Computed values

formula & symmetry & case & functional & result \\
\hline
In₄GeS₃ & I4/mmm & +2% uniaxial strain along [100], other dimensions held & HSE06 & density of states within about 0.2 eV of the Fermi energy 0.227 states/eV per atom; E_strain 2.883 meV/atom; uniaxial tensile stress (negative in compression) 1.961 GPa \\
PdNiCuSi & I4̄m2 & on the lattice of PdNiCuGa & rMS-RPBEl & density of states within about 0.2 eV of the Fermi energy 0.509 states/eV per atom; mean Fermi speed 5.477 10⁵ m/s; largest atomic spin magnetic moment 0.000 μ_B \\
Ta₄CuPtAl₄ & Amm2 & - & r²SCAN+rVV10 & density of states within about 0.2 eV of the Fermi energy 0.513 states/eV per atom \\
TiNb₅ & Cmmm & at 2.5 GPa & r²SCAN & density of states within about 0.2 eV of the Fermi energy 1.444 states/eV per atom \\
TiCuAl4 & Cmmm & - & r²SCAN & density of states within about 0.2 eV of the Fermi energy 0.455 states/eV per atom \\
ZrV₂Ru₃ & P4/mmm & - & OFR2 & density of states within about 0.2 eV of the Fermi energy 0.857 states/eV per atom \\
HfCu₂ & P6/mmm & - & LDA & density of states within about 0.2 eV of the Fermi energy 0.472 states/eV per atom; mean Fermi speed 4.658 10⁵ m/s \\
TiPd₂ & I4/mmm & - & TPSS & density of states within about 0.2 eV of the Fermi energy 0.698 states/eV per atom; mean Fermi speed 3.145 10⁵ m/s \\
FeSi-type PdAl & - & - & TM & density of states within about 0.2 eV of the Fermi energy 0.268 states/eV per atom \\
Hf₂MoCu & Fm3̄m & - & SCAN & density of states within about 0.2 eV of the Fermi energy 0.659 states/eV per atom; mean Fermi speed 4.357 10⁵ m/s \\
NiAs-type titanium monosulfide & - & - & mBEEF & density of states within about 0.2 eV of the Fermi energy 0.587 states/eV per atom; mean Fermi speed 2.748 10⁵ m/s \\
HfSeTe & P3m1 & - & rMS-RPBEl & density of states within about 0.2 eV of the Fermi energy 0.152 states/eV per atom; mean Fermi speed 3.262 10⁵ m/s \\
Nb4GePN2 & P-6m2 & - & r²SCAN & density of states within about 0.2 eV of the Fermi energy 0.469 states/eV per atom \\
Cd2LaZn3 & P6/mmm & on the lattice of Mg2LaZn3 & HSE06 & density of states within about 0.2 eV of the Fermi energy 0.340 states/eV per atom \\
YTi₂N₃ & I4/mmm & at 6 GPa & r²SCAN & density of states within about 0.2 eV of the Fermi energy 0.390 states/eV per atom \\
Ag₃BiSe₄ & P4̄3m & - & r²SCAN & density of states within about 0.2 eV of the Fermi energy 0.567 states/eV per atom \\